First-principles data

| Compound | System | Theory | Remark | Result |
|---|---|---|---|---|
| the reaction cyclo[C(CH2CH3)CH(O)CHCHCH]* → cyclo[C(CHCH3)CH(O)CHCHCH]* + H* on Rh(100) | - | rev-vdW-DF2 | this method missed its lab check | activation barrier from the adsorbed reactant 0.45 eV |
| formation of Al(CH<sub>3</sub>)<sub>2</sub>* and H* from AlH(CH<sub>3</sub>)<sub>2</sub>* on the Al/Co-terminated CoAl(110) slab with CH<sub>3</sub> preadsorbed at a surface density of 6.6 nm⁻² | lateral cell area: 0.91 nm² | RPBE//rev-vdW-DF2 | the layer rearranges into a higher form than its reference, and a lower one may exist | activation barrier from the adsorbed reactant 0.01 eV |
| the reaction Al(Me-amd)Cl* → Al(Me-amd)* + Cl* on Al/Cu-terminated η2-CuAl(001) (axes b < c < a) | Me-amd: N,N'-dimethylacetamidinate | optB88-vdW//rev-vdW-DF2 | the same calculation in rev-vdW-DF2 missed its lab check | activation barrier from the adsorbed reactant 1.30 eV |
| the reaction CHC(O)CC(O)O* → CC(O)CC(O)O* + H* on Ir(100) | - | RPBE//rev-vdW-DF2 | - | activation barrier from the adsorbed reactant 1.01 eV |
| reaction Si2Cl6* → 2 SiCl3* on Co/Si-terminated CoSi(100) precovered with 0.6 iPr-dad per nm² | 1.56 nm² cell, iPr-dad: 1,4-diisopropyl-1,4-diazabutadiene | r2SCAN+rVV10//rev-vdW-DF2 | the same calculation in rev-vdW-DF2 missed its lab check on clean surfaces' barriers; an adsorbed state may be short-lived; the saddle is mainly another motion than the bond's breaking; the slab's lower magnetic state isn't used; further bonds break past the saddle | activation barrier from the adsorbed reactant 0.28 eV |
| reaction Al(C2H5)2(EtCp)* → Al(C2H5)(EtCp)* + C2H5* on Al-terminated Ni2Al3(10-11) | - | rev-vdW-DF2 | this method missed its lab check; an adsorbate's ring lies on the surface, and has nearly left its metal | activation barrier from the adsorbed reactant 0.76 eV |
| the reaction CF* → C* + F* on Pt(111) | - | r2SCAN+rVV10//rev-vdW-DF2 | the same calculation in rev-vdW-DF2 missed its lab check | activation barrier from the adsorbed reactant 1.78 eV |
| reaction AlH3(N(CH3)3)* → AlH3* + N(CH3)3* on Al-terminated Al3Ti(110) precovered with 17.9 Ti per nm² | lateral cell area: 1.4 nm² | r2SCAN+rVV10//rev-vdW-DF2 | the same calculation in rev-vdW-DF2 missed its lab check on clean surfaces' barriers; may include the slab's own magnetism; the program warned about an electronic state; an adsorbed state may be short-lived; it may split as it lands; the surface itself rearranges; further bonds break past the saddle | activation barrier from the adsorbed reactant 0.86 eV |
| the reaction Sc(Me-amd)Cp2* → Sc(cyclo[CCHCHCHCH])(Me-amd)(Cp)* + H* on Al/Sc-terminated Al3Sc(111) precovered with 3.4 C2H5 per nm² | 2.03 nm² cell, Me-amd: N,N'-dimethylacetamidinate | optB88-vdW//rev-vdW-DF2 | the same calculation in rev-vdW-DF2 missed its lab check on clean surfaces' barriers | activation barrier from the adsorbed reactant 1.43 eV; energy of the transition state relative to the gas-phase reactant 0.34 eV |
| reaction SiCH3* → CH3* + Si* on Sc/Si-terminated ScSi(010) (axes c < a < b) | - | r2SCAN+rVV10//rev-vdW-DF2 | the same calculation in rev-vdW-DF2 missed its lab check | activation barrier from the adsorbed reactant 0.60 eV |
| the reaction CH3OH* → CH3* + OH* on Ru(10-15) precovered with 1.2 dmpd per nm² | 1.69 nm² cell, dmpd: 2,4-dimethylpentadienyl | r2SCAN+rVV10//rev-vdW-DF2 | the same calculation in rev-vdW-DF2 missed its lab check on clean surfaces' barriers | activation barrier from the adsorbed reactant 1.52 eV; reverse activation barrier from the separately adsorbed products 2.77 eV; energy of the transition state relative to the gas-phase reactant 0.40 eV |
| surface dissociation step Hf(NH<sub>3</sub>)F* + * → Hf(NH<sub>2</sub>)F* + H* on Hf/N-terminated HfN(100) | - | RPBE//rev-vdW-DF2 | the barrier may be too low, as DFT didn't follow the whole path | activation barrier from the adsorbed reactant 0.20 eV |
| the reaction CoCl* → Co* + Cl* on Co/Si-terminated CoSi2(110) | - | rev-vdW-DF2 | this method missed its lab check | activation barrier from the adsorbed reactant 0.05 eV |
| reaction MoHCp(CO)3* → MoH(CO)3* + (Cp)* on Mo(110) precovered with 9.1 CO per nm² | lateral cell area: 1.75 nm² | RPBE//rev-vdW-DF2 | only an estimate, as no saddle converged | activation barrier from the adsorbed reactant 4.25 eV; energy of the transition state relative to the gas-phase reactant 3.66 eV |
| reaction Al(N(CH3)2)3* → Al(N(CH3)2)2* + N(CH3)2* on Al/Ni-terminated NiAl(110) precovered with 2.4 acac per nm² | 1.64 nm² cell, acac: acetylacetonate | r2SCAN+rVV10//rev-vdW-DF2 | the same calculation in rev-vdW-DF2 missed its lab check on clean surfaces' barriers | activation barrier from the adsorbed reactant 0.84 eV; energy of the transition state relative to the gas-phase reactant -0.14 eV; energy of the transition state less that on the clean surface, both relative to the gas 1.88 eV |
| SiH<sub>2</sub>I<sub>2</sub>* dissociation to SiH<sub>2</sub>I* + I* on the (111) face of Si-terminated C54 TiSi<sub>2</sub> carrying 5.9 I per nm² | lateral cell area: 1.36 nm² | RPBE//rev-vdW-DF2 | the layer has a lower arrangement that the search missed; the surface itself rearranges; the reactant is unbound in this method, so this means little | activation barrier from the adsorbed reactant 2.13 eV |
| Si<sub>2</sub>H<sub>6</sub>* → 2 SiH<sub>3</sub>* over Si-terminated NiSi<sub>2</sub>(111) bearing 1.7 PF<sub>3</sub> per nm² | lateral cell area: 1.15 nm² | r2SCAN+rVV10//rev-vdW-DF2 | the same calculation in rev-vdW-DF2 missed its lab check on clean surfaces' barriers; only an estimate, as no saddle converged | activation barrier from the adsorbed reactant 0.75 eV; energy of the transition state relative to the gas-phase reactant 0.36 eV; energy of the transition state less that on the clean surface, both relative to the gas -0.15 eV |
| SiH<sub>2</sub>Cl<sub>2</sub>(ads) → SiH<sub>2</sub>Cl(ads) + Cl(ads) on Si-terminated PtSi(011), axes b < a < c, at an F precoverage of 5.1 nm⁻² | lateral cell area: 1.58 nm² | RPBE//rev-vdW-DF2 | the reactant is unbound in this method, so this means little | activation barrier from the adsorbed reactant 2.47 eV |
| reaction [CH<sub>3</sub>][N]1[Si]2[N]([CH<sub>3</sub>])[C]12[CH<sub>3</sub>]* → cyclo[C(CH<sub>3</sub>)N(CH<sub>3</sub>)SiN(CH<sub>3</sub>)]* on Co(0001) | - | RPBE//rev-vdW-DF2 | an earlier saddle may be higher; further bonds break past the saddle | activation barrier from the adsorbed reactant 1.71 eV |
| the reaction CH3NH* → CH3N* + H* on Si-terminated HfSi(210) (axes b < c < a) | - | r2SCAN+rVV10//rev-vdW-DF2 | the same calculation in rev-vdW-DF2 missed its lab check | activation barrier from the adsorbed reactant 0.85 eV |
| surface step Rh(PF<sub>3</sub>)* → Rh* + PF<sub>3</sub>* on the Al/Rh-terminated (110) facet of RhAl at 4.0 Al(CH<sub>3</sub>)/nm² precoverage | lateral cell area: 1.01 nm² | RPBE//rev-vdW-DF2 | - | activation barrier from the adsorbed reactant 1.08 eV; reverse activation barrier from the separately adsorbed products 1.25 eV; energy of the transition state less that on the clean surface, both relative to the gas -0.92 eV |
| CH<sub>3</sub>CH<sub>2</sub>CH<sub>2</sub>C* → CH<sub>3</sub>CH<sub>2</sub>CHC* + H* on the Mo/Si-terminated (110) surface of tetragonal MoSi<sub>2</sub> | - | optB88-vdW//rev-vdW-DF2 | the same calculation in rev-vdW-DF2 missed its lab check | activation barrier from the adsorbed reactant 0.69 eV |
| the reaction Ru(Me-amd)2(CO)2* → Ru(Me-amd)2(CO)* + CO* on Al-terminated RuAl(100) precovered with 1.9 CH3CH(CH2)CH3 per nm² | 1.61 nm² cell, Me-amd: N,N'-dimethylacetamidinate | r2SCAN+rVV10//rev-vdW-DF2 | the same calculation in rev-vdW-DF2 missed its lab check on clean surfaces' barriers; the saddle has no imaginary mode on a rigid slab; DFT didn't follow the whole path | activation barrier from the adsorbed reactant 0.39 eV; energy of the transition state relative to the gas-phase reactant -2.21 eV |
| Ta(CH<sub>3</sub>)<sub>3</sub>(NH<sub>2</sub>)Cl<sub>2</sub>(ads) → Ta(CH<sub>3</sub>)<sub>3</sub>(NH)Cl<sub>2</sub>(ads) + H(ads) on ε-TaN(10-11) (N termination) | - | r2SCAN+rVV10//rev-vdW-DF2 | the same calculation in rev-vdW-DF2 missed its lab check; a bond is so stretched that an adsorbate may be little more than its pieces; a pose with a barely broken bond is lower | activation barrier from the adsorbed reactant 2.31 eV |